Ag-Cu-Sn compound AgCu2Sn (P-6m2, no. 187) | r2SCAN meta-GGA | lattice parameter a 4.118 Å | c-axis length 4.841 Å | density 8.260 g cm⁻³ | ⟨d_NN⟩ 2.542 Å | closest atom–atom distance 2.415 Å
cobalt platinum silicide CoPtSi4 (P4/mmm, no. 123) | DFT-LDA (remark: doubtful: it includes the strain energy of another functional's geometry) | ΔH_f -0.57 eV per atom
scandium indium aluminum nitride Sc3InAl2N6 (P3m1, no. 156), V_Sc^0 center (site 3 of 3), 48-atom supercell, elemental reference states | DFT (PBEsol) | formation enthalpy 9.14 eV
Mg6Se2STe3 (P-62m, no. 189) | DFT-LDA | CBM effective mass 0.32 m0